DFT results

Calculations on monoclinic Hg<sub>3</sub>Mg<sub>3</sub>Se<sub>4</sub>S<sub>2</sub> (Cm, no. 8) with r²SCAN (remark: doubtful: it includes the strain energy of another functional's geometry) yield an energy of mixing ΔE<sub>mix</sub> (reference states: HgMgS<sub>2</sub> and HgMgSe<sub>2</sub>, both in space group P3m1) of 1.905 meV/atom.